PBE run on GeSiCSn (11-20) (P3m1), d_slab = 3.7 Å finished: average nearest-neighbor distance ⟨dNN⟩ = 2.003 Å, slab thickness between the outermost nuclei = 2.931 Å, smallest interatomic separation = 1.774 Å
r2SCAN run on D024 ThPd3 finished: D(E) averaged from about 0.4 eV below to about 0.4 eV above EF = 0.210 states/eV per atom